Formula & Symmetry & Theory & Remark & Result \\
\hline
tetragonal HfPdFeGa & I-4m2, tetragonal & PBEsol & - & lattice constant a 4.351 Å; lattice constant c 6.215 Å; density 11.59 g/cm³; mean distance to the nearest neighbour 2.673 Å; shortest distance from Ga to its first shell of neighbours 2.673 Å; longest distance from Ga to its first shell of neighbours 2.673 Å \\
Ti2Nb2CN & P3m1 & MS2 & doubtful: it includes the strain energy of another functional's geometry & energy of formation -0.87 eV per atom \\
orthorhombic Cu$_2$GeSeTe$_2$ & Cmc2$_1$, orthorhombic & LDA & - & calculated band gap 0.00 eV \\
monoclinic Sr$_2$SnH$_8$ & C2/m, monoclinic & GW (G0W0 from r²SCAN) & - & calculated smallest direct gap 4.536 eV \\